Simulation summary

Q: What does PET-OMat-S (machine-learned potential) give for Mg2Hg4Se5Te [P3m1, No. 156] (in the unit cell of Mg2Cd4Se5Te) (remark: without LO-TO splitting)?
A: The top optical phonon is 271 cm⁻¹.

Q: What does r2SCAN+D3(BJ)-ATM give for Mg2C3 [Pnnm, No. 58]?
A: The static permittivity is 10.0.

Q: What does r2SCAN give for SrPbTi2O6 [Pmm2, No. 25] (remark: doubtful: two programs disagree under PBEsol)?
A: The computed smallest direct gap is 2.618 eV.

Task: estimate the HSE06 result for GeSi2 [Imma, No. 74] ((001) plane strained biaxially by -3%).
Answer: computed smallest direct gap 1.542 eV